Computed values

reduced-density amorphous InGaZnO₄ (ρ = 5.53 g cm⁻³), O atom (bonded to 3 Ga; to 1 In and 3 Ga without the defect; 3.71 Å from the defect) at an O vacancy holding one H (charge +1; as H on metal; the missing O was bonded to 3 Ga and 1 Zn; nearest metals Ga at 2.1 Å, Zn at 2.2 Å, Ga at 2.4 Å, Ga at 2.5 Å and Ga at 3.1 Å); r2SCAN meta-GGA (remark: such values missed their lab check; a learned potential made the glass; the structure isn't a minimum in HSE06); electric quadrupole coupling constant C_Q of the O-17 nucleus: 4.69 MHz; η (EFG): 0.87